| compound | theory | energy relative to the R3m structure [meV/atom] |
|---|---|---|
| 4H-SiC | r²SCAN | 0.20 |